Simulation summary

Calculations on In4Rb4Po3Te in Cm, #8 with BEEF-vdW (remark: doubtful: it includes the strain energy of another functional's geometry) yield an energy relative to the composition-weighted average of RbInPo and RbInTe in their Cmcm forms of 0.820 meV/atom.